## an O vacancy in amorphous In-Ga oxide (In:Ga = 1:5), 180-atom sample no. 2
HSE06 + transition-state theory with r2SCAN prefactors results
remark: a learned potential made the glass; not checked against measurements
base-10 logarithm of the defect diffusivity in cm²/s at 100 °C, Fermi energy at the conduction band edge, with trapping at charge 0: -25.3
base-10 logarithm of the defect diffusivity in cm²/s at 200 °C, Fermi energy at the conduction band edge, with trapping at charge 0: -20.4
base-10 logarithm of the defect diffusivity in cm²/s at 300 °C, Fermi energy at the conduction band edge, with trapping at charge 0: -17.1
base-10 logarithm of the defect diffusivity in cm²/s at 400 °C, Fermi energy at the conduction band edge, with trapping at charge 0: -14.9

## V_O near the SiO2/4H-SiC interface, polar (0001) and (000-1) faces, 3.8 Å into the amorphous SiO2 from interface 2, the C face, (000-1), of 4H-SiC against SiO2, at a site bonded to 2 Si, Fermi level at the VBM of 4H-SiC, against O2 molecules
r2SCAN results
remark: one site in one model; not checked against measurements
E_f (q = +2): 4.72 eV
E_f (q = +1): 6.27 eV
E_f (q = 0): 6.61 eV

## gas-phase reaction [Ba(NMe2)2]2 → 2 Ba(NMe2)2
a collision-limit estimate on ωB97M(2)//PBE0-D3(BJ) results
remark: not checked against measurements
log10(k∞,max/s⁻¹) at 200 °C: -5.5
log10(k∞,max/s⁻¹) at 300 °C: -1.2
log10(k∞,max/s⁻¹) at 400 °C: 1.8

## a-SiO2 with a surface OH coverage of 4.1 per nm², reaction [CHO2]* + Ru(EtCp)2 → EtCp* + [CHO2]Ru(EtCp) (Ru(EtCp)2 = bis(ethylcyclopentadienyl)ruthenium) at a full inhibitor layer of HCOOH (bound by HCOOH + OH* → CHO2* + H2O; 4.1 per nm²), less one molecule per cell,, at a gas pressure of 10 Pa, in a 1.45 nm² simulation cell
transition-state theory on rev-vdW-DF2//r2SCAN+rVV10 results
remark: not checked against measurements; from a constrained structure, not a true saddle; one patch of a glass that a learned potential made; the constraint may raise the top; the slab has a lower form; with estimated vibrations
log k (base 10, k in s⁻¹) for the surface reaction from the adsorbed state at 250 °C: -22.4